Simulation summary

amorphous HfO2 with 6.7 OH per nm², surface Hf atom (bonded to 6 O, and to Cl of the adsorbate; 3.1 Å below the adsorbate-free surface's top heavy atom) beside intact adsorbed HfCl4, coverage 0.84 per nm²
functional: PBEsol ΔSCF on r2SCAN+rVV10 geometries
remark: its lab check passed, but had no case like this; one small patch, and a learned potential made the glass; less sure for a transition metal in a compound
core-level Hf 4f7/2 binding-energy shift (relative to the substrate's own line): 0.50 eV